DFT results

Q: What does LDA (VWN) give for HfLi$_8$O$_6$ [R$\bar{3}$, no. 148] (+1.6% biaxial strain in the (0001) plane) (remark: doubtful: it includes the strain energy of another functional's geometry)?
A: The energy relative to the unstrained cell is 8.571 meV/atom.

Task: estimate the HSEsol result for ScGdO$_3$ [Pnma, no. 62].
Answer: calculated band gap 6.00 eV

Q: What does HSE06@PBE give for WMoO6 [Cmcm] (Cmcm order with 67% unlike pairs)?
A: The calculated band gap is 1.80 eV.

Task: estimate the revTPSS result for Al4C2Ge [R3m] (at 8 GPa).
Answer: density of states within about 0.2 eV of the Fermi level 0.269 states/eV per atom